[DFT (r2SCAN)] TiBa₂PoO₆ [R3̄, rhombohedral]: effective mass of electrons = 1.88 m₀
[DFT (r2SCAN)] Mg₂H₂Te [P3̄m1, trigonal]: effective mass of electrons = 0.35 m₀